r2SCAN predicts that orthorhombic Al2GaScN4 [Cmmm] (+2% biaxial strain in the (100) plane) has a longest Al–neighbour distance in the first coordination sphere of 2.149 angstrom and a lattice strain Δd/d0 of the (100) planes of -0.801 %.
HSE06 gives monoclinic Al3GaP3Sb [Cm] (-3% uniaxial strain along [010]) a longest Al–neighbour distance in the first coordination sphere of 2.592 angstrom and a mean lateral strain ε_lat of 0.690 %.
r2SCAN predicts that orthorhombic Al4V4Nb3Ta [Pmm2] (-0.5% biaxial strain in the (001) plane) has a longest Al–neighbour distance in the first coordination sphere of 3.044 angstrom and a lattice strain Δd/d0 of the (001) planes of 0.404 %.
r2SCAN gives InGa2AlSb4 [Amm2] (-2% biaxial strain in the (100) plane) a longest Al–neighbour distance in the first coordination sphere of 2.697 angstrom and a lattice strain Δd/d0 of the (100) planes of 1.319 %.
r2SCAN+D3(BJ) gives CuAlTe2 [Pm] (at 0.5 GPa) (remark: doubtful) a longest Al–neighbour distance in the first coordination sphere of 2.774 angstrom.
r2SCAN predicts that In2AlGaB2N6 [P1] (at 4.5 GPa) has a longest Al–neighbour distance in the first coordination sphere of 1.940 angstrom and a relative change in volume ΔV/V0 of -2.691 %.
r2SCAN predicts that orthorhombic ordered Ga0.75Al0.25N [Amm2] (+3% uniaxial strain along [001]) has a longest Al–neighbour distance in the first coordination sphere of 1.911 angstrom and a mean lateral strain ε_lat of -1.010 %.
r2SCAN predicts that orthorhombic AlLuMgO4 [Imma] (-1% uniaxial strain along [010]) has a longest Al–neighbour distance in the first coordination sphere of 2.007 angstrom and a mean lateral strain ε_lat of 0.258 %.
r2SCAN gives monoclinic Al4SrO7 [C2/c] (+2% uniaxial strain along [010]) a longest Al–neighbour distance in the first coordination sphere of 1.810 angstrom and a mean lateral strain ε_lat of -0.491 %.
r2SCAN gives Al4SiGe3P4 [Cm] (-2% biaxial strain in the (001) plane) a longest Al–neighbour distance in the first coordination sphere of 2.457 angstrom and a lattice strain Δd/d0 of the (001) planes of 1.142 %.
HSE06 gives orthorhombic Al3GaSb2Bi2 [Fmm2] a longest Al–neighbour distance in the first coordination sphere of 2.735 angstrom.
r2SCAN gives GaAl2NP2 [Imm2] (at 3 GPa) a longest Al–neighbour distance in the first coordination sphere of 1.872 angstrom and a relative change in volume ΔV/V0 of -2.551 %.
HSE06 predicts that monoclinic GaAlIn2Se4 [Cm] has a longest Al–neighbour distance in the first coordination sphere of 2.436 angstrom.
HSE06 gives AlNbO4 [Cmmm] (-1% biaxial strain in the (100) plane) a longest Al–neighbour distance in the first coordination sphere of 1.919 angstrom and a lattice strain Δd/d0 of the (100) planes of 0.212 %.
r2SCAN predicts that orthorhombic Al3Ga2P3As2 [Imm2] (at 1 GPa) has a longest Al–neighbour distance in the first coordination sphere of 2.436 angstrom and a relative change in volume ΔV/V0 of -1.167 %.
PBEsol predicts that monoclinic AlInSTe [Pm] (-1% biaxial strain in the (001) plane) has a longest Al–neighbour distance in the first coordination sphere of 2.727 angstrom and a lattice strain Δd/d0 of the (001) planes of 0.507 %.
r2SCAN predicts that orthorhombic Al3GaN3P [Amm2] (at 6 GPa) has a longest Al–neighbour distance in the first coordination sphere of 1.999 angstrom and a relative change in volume ΔV/V0 of -3.490 %.
r2SCAN gives orthorhombic AlInAsSb [Pmm2] (at 2 GPa) a longest Al–neighbour distance in the first coordination sphere of 2.628 angstrom and a relative change in volume ΔV/V0 of -3.217 %.
r2SCAN gives orthorhombic Al2GaP3 [Imm2] (-2% uniaxial strain along [100]) a longest Al–neighbour distance in the first coordination sphere of 2.366 angstrom and a mean lateral strain ε_lat of 0.470 %.
r2SCAN+rVV10 predicts that monoclinic AlSiTe3 [C2/m] (+0.5% biaxial strain in the (001) plane) has a longest Al–neighbour distance in the first coordination sphere of 2.850 angstrom and a lattice strain Δd/d0 of the (001) planes of -0.220 %.
HSE06 gives monoclinic Al3InP2Sb2 [Cm] (+1% biaxial strain in the (001) plane) a longest Al–neighbour distance in the first coordination sphere of 2.689 angstrom and a lattice strain Δd/d0 of the (001) planes of -0.798 %.
PBEsol gives monoclinic AlInBP3 [Cm] (+1.2% uniaxial strain along [010]) a longest Al–neighbour distance in the first coordination sphere of 2.370 angstrom and a mean lateral strain ε_lat of -0.229 %.
r2SCAN gives monoclinic Al2In3Sc3N8 [P2/m] (-3% uniaxial strain along [010]) a longest Al–neighbour distance in the first coordination sphere of 2.260 angstrom and a mean lateral strain ε_lat of 0.772 %.
r2SCAN gives Fe6Al3VSi2 [Cmmm] a longest Al–neighbour distance in the first coordination sphere of 2.820 angstrom.
r2SCAN predicts that orthorhombic Al3Ir3TiHf2Mg3 [Imm2] (+0.75% biaxial strain in the (001) plane) has a longest Al–neighbour distance in the first coordination sphere of 3.220 angstrom and a lattice strain Δd/d0 of the (001) planes of -0.924 %.
r2SCAN predicts that orthorhombic Al3CuNi2 [Cmmm] (at 20 GPa) has a longest Al–neighbour distance in the first coordination sphere of 2.818 angstrom and a relative change in volume ΔV/V0 of -9.403 %.
r2SCAN predicts that orthorhombic Al4NP3 [Amm2] (at 8 GPa) has a longest Al–neighbour distance in the first coordination sphere of 2.239 angstrom and a relative change in volume ΔV/V0 of -6.620 %.
r2SCAN gives orthorhombic AlPd2Mg2 [Immm] (+1% uniaxial strain along [001]) a longest Al–neighbour distance in the first coordination sphere of 2.457 angstrom and a mean lateral strain ε_lat of -0.207 %.
r2SCAN gives monoclinic AlNaSe2 [C2] (+1.2% uniaxial strain along [010]) a longest Al–neighbour distance in the first coordination sphere of 2.404 angstrom and a mean lateral strain ε_lat of -0.167 %.
r2SCAN gives orthorhombic ordered AlAs0.75Sb0.25 [Pmm2] (+0.5% biaxial strain in the (001) plane) a longest Al–neighbour distance in the first coordination sphere of 2.645 angstrom and a lattice strain Δd/d0 of the (001) planes of -0.478 %.
r2SCAN gives monoclinic ordered Al0.5Sc0.5N [C2/m] (+1.5% biaxial strain in the (100) plane) a longest Al–neighbour distance in the first coordination sphere of 2.233 angstrom and a lattice strain Δd/d0 of the (100) planes of -0.501 %.
HSE06 gives triclinic GaAlZn2Ag2Te6 [P1] (at 6 GPa) a longest Al–neighbour distance in the first coordination sphere of 2.602 angstrom and a relative change in volume ΔV/V0 of -9.839 %.